DFT results

NH2-functionalized α-cristobalite SiO2(101) (4.9 groups nm⁻²), reaction N-H* + HfCp(NMe2)3 → N-Hf(NMe2)3* + CpH (HfCp(NMe2)3 = (cyclopentadienyl)tris(dimethylamido)hafnium), 1.63 nm² cell, gas at 10 Pa
functional: transition-state theory on optB88-vdW//r2SCAN+rVV10
remark: r2SCAN+rVV10 missed its lab check on sticking probabilities; a higher saddle may lie on the way; a lower path may exist; the slab has a lower form; the surface is metastable, as it has a lower form; with estimated vibrations
log10 of the surface reaction rate constant relative to the adsorbed state, k in s⁻¹, T = 250 °C: -3.8